Simulation summary

compound & symmetry & case & method & remark & result \\
\hline
single W adatom on Ge-substituted Cu(100) (Ge in 1/4 of the top layer) & - & - & r2SCAN+rVV10 & the adatom is metastable, as it's lower once it enters or rearranges the surface; functionals disagree on its spin; the added element's arrangement is assumed & distance to the nearest Ge atom (at its lowest site) 2.47 Å; height above the clean surface's outermost atom (at its lowest site) 1.60 Å; Bader charge (at its lowest site) 0.27 e; magnitude of its Hirshfeld spin moment (at its lowest site) 3.16 μB \\
amorphous mixed oxide of indium, gallium and zinc in the atomic proportions 5:1:6 & - & O atom (bonded to 3 In and 1 Zn; 3.51 Å from the defect) at interstitial H (charge +1; as a hydroxyl; nearest metals In at 2.5 Å, In at 2.6 Å, In at 2.7 Å, Ga at 2.7 Å and Zn at 3.0 Å) & LAK on r2SCAN geometries & such values missed their lab check; a learned potential made the glass & quadrupole coupling C_Q of ¹⁷O 3.37 MHz \\
rock-salt magnesium oxide & - & complex of a Ti atom occupying a Mg lattice site and a N atom occupying an O lattice site, charge 0, spin 1/2, about C4v symmetry, nucleus: Mg with 5 O at 2.09 to 2.14 Å and 1 N at 2.12 Å, 2.91 Å from the atom with the most spin, mean of 4 alike & DD-PBE0 on HSE06 geometries & - & quadrupole coupling eQVzz/h of ²⁵Mg -5.75 MHz; net spin on the atom (in its Voronoi cell) 0.000 electrons \\
HfZrO4 & Pc & Al on Zr's site next to C on O's site, polar orthorhombic phase, Hf and Zr in alternate (001) planes, charge +3, at a 3-fold site of O, C1 symmetry & PBEsol at r2SCAN's lattice & - & mean distance from C to 2 O neighbours (for the defect's C) 1.303 Å; mean distance from Al to 3 O neighbours (for the defect's Al) 1.843 Å \\
Al₂O₃-on-In₀.₅Ga₀.₅As heterostructure with (110) substrate orientation & - & added F atom (bonded to 1 Al at 1.79 Å; 2.2 Å into the amorphous Al2O3 from the interface) at an As dangling bond (backed by two Ga and one In) with added F (charge -2; 0.7 Å into the amorphous Al2O3 from the interface) in a stack & HSE06 ΔSCF & atoms' shifts narrowly missed their lab check; one small model of the interface; the alloy is an ordered stand-in; the passivant doesn't stay bonded at the defect; the defect has rebonded away from its first site & core-level F 1s binding energy (from the valence band maximum of In0.5Ga0.5As, calibrated to one measured line) 683.89 eV \\
amorphous mixed oxide of indium, gallium and zinc in the atomic proportions 2:1:2 & - & Zn atom (bonded to 4 O; 3.92 Å from the defect) at interstitial H (charge -1; as a hydroxyl; nearest metals Zn at 2.4 Å, In at 2.5 Å, Zn at 2.6 Å, Zn at 3.0 Å and In at 3.0 Å) & LAK on r2SCAN geometries & such values missed their lab check; a learned potential made the glass; it may ionize in a larger cell; metals trap two of the electrons, and in HSE06 such forms are almost never as stable as charge +1; includes a lasting rearrangement of the glass & quadrupole coupling C_Q of ⁶⁷Zn 39.8 MHz \\
titanium carbide (TiC) & Fm3̄m & diffusion of interstitial Cl, ground state Cl on a C site with the C atom pushed out, 1 bar each of HCl and H₂, dilute limit, no compound formation & RPBE + harmonic transition-state theory on rescaled r2SCAN geometries and vibrations & not checked against measurements; the lowest interstitial has a host atom off its site, which may take a high barrier to reach; the small cell strains the saddle, raising its energy; a lower path may have been missed & log10 of the permeability in atoms/(m s) (100 °C) -115.7; log10 of the permeability in atoms/(m s) (400 °C) -55.9; log10 of the permeability in atoms/(m s) (800 °C) -28.1 \\
V_O near an interface of Hf₀.₅Zr₀.₅O₂/SiO₂/Si(001) & - & 2.7 Å into the amorphous SiO2 from interface 2, the first interface of SiO2 with Hf0.5Zr0.5O2, at a site bonded to 2 Si & HISS & one site in one model; not converged with the cell's size; the same calculation in HSE06 missed its lab check & transition level above valence band of Si (+2/0) 0.18 eV \\
homogeneous gas reaction HfF₄ + SiF₂ → Hf(SiF₃)F₃ (bond insertion) & - & - & transition-state theory with Eckart tunneling on PBE0-D3(BJ)//ωB97X-D3(BJ) & the same calculation in ωB97M-V missed its lab check on rates; a lower saddle may exist; part of the path wasn't followed, so the barrier may be higher; a far lower saddle may exist; overstated, as the saddle lies below the reactants; may be far slower at low pressure; another path may be far faster & log10 of the rate constant in cm³ molecule⁻¹ s⁻¹ (100 °C, high-pressure limit) -12.8; log10 of the rate constant in cm³ molecule⁻¹ s⁻¹ (200 °C, high-pressure limit) -12.9; log10 of the rate constant in cm³ molecule⁻¹ s⁻¹ (300 °C, high-pressure limit) -13.0; log10 of the rate constant in cm³ molecule⁻¹ s⁻¹ (400 °C, high-pressure limit) -13.0 \\
bare, unpassivated (100) TiN & - & N atom (bonded to 2 C and Sn, and to Ti of the surface) of intact adsorbed Sn(NMe2)4, coverage 0.86 × 10¹⁴ cm⁻² & PBEsol ΔSCF on r2SCAN+rVV10 geometries & not checked against measurements; at best metastable, as a reacted form is lower & core-level N 1s binding-energy shift (relative to N bonded to 2 C and Sn in gaseous Sn(NMe2)4, after adding the adsorbate-free surface's work function) -0.94 eV \\
pristine Si₀.₅Ge₀.₅(100) with buckled dimers in a p(2×2) arrangement & - & Al atom (in CH3AlCl; bonded to C and Cl, and to Ge of the surface) of reacted AlMe2Cl (split into CH3AlCl (on Ge and Si) and CH3 (on Si)), coverage 0.82 × 10¹⁴ cm⁻² & HSE06 ΔSCF on r2SCAN+rVV10 geometries & its lab check passed, but had no case like this; one random arrangement of the alloy; its calibration, in a metal, may not carry over; other products may be lower & core-level Al 2p3/2 binding energy (from the vacuum level of the adsorbate-free surface, calibrated to one measured line) 79.25 eV \\
a free-standing (101) film of 6 cation layers cut from anatase (I41/amd) TiO2 & - & 2×1 cell, bare, doped with 2 Sc for Ti and 1 O vacancy per 39 Å² cell, dopants in the second cation layer & LDA on r2SCAN+rVV10 geometries & the same calculation in r2SCAN+rVV10 missed its lab check & segregation energy from the film's middle (negative if favorable) -0.007 eV per Sc \\